Calculated properties

Crystal & System & Functional & Remark & E_a (forward) [eV] \\
\hline
undercoordinated C atom with three Si neighbours near the interface of 4H-SiC/SiO2 on the polar faces of the 4H-SiC & 0.8 Å into the 4H-SiC from interface 2, the C face, (000-1), of 4H-SiC against SiO2, total charge 0, reaction: C• + H2 → C-H + H & HISS & one path at one site in one model; the same calculation in HSE06 missed its lab check & 0.13 \\